{"formula": "Sr₂CuB₂O₆", "sg": "P2₁/c", "case": "at 600 K", "xc": "DFT (r2SCAN)", "lattice thermal conductivity κ_L [W/(m K)]": 1.9, "lattice thermal conductivity without isotope scattering [W/(m K)]": 2.0, "κ_lat (grain size 100 nm) [W/(m K)]": 1.6, "lattice thermal diffusivity (D_lat) [mm²/s]": 0.66, "C_V [MJ/(m³ K)]": 2.92, "heat-capacity-weighted relative anharmonic linewidth (% of phonon frequency)": 5.1}
{"formula": "CoMnTeO6", "sg": "P42nm", "case": "at 300 K", "xc": "r2SCAN+U", "κ_L,a [W/(m K)]": 22, "κ_lat (b axis) [W/(m K)]": 22, "phonon thermal conductivity parallel to c [W/(m K)]": 26}
{"formula": "Ga₂MgBa₂P₄", "sg": "C2/m", "case": "at 300 K", "xc": "DFT (r2SCAN)", "κ_L,a [W/(m K)]": 1.3, "κ_lat (b axis) [W/(m K)]": 2.6, "phonon thermal conductivity parallel to c [W/(m K)]": 1.4}
{"formula": "MoLa₆O₁₂", "sg": "R3̄", "case": "at 300 K", "xc": "DFT (r2SCAN)", "lattice thermal conductivity κ_L [W/(m K)]": 3.1, "lattice thermal conductivity without isotope scattering [W/(m K)]": 3.1, "κ_lat (grain size 100 nm) [W/(m K)]": 2.2, "lattice thermal diffusivity (D_lat) [mm²/s]": 1.4, "C_V [MJ/(m³ K)]": 2.16, "heat-capacity-weighted relative anharmonic linewidth (% of phonon frequency)": 3.3}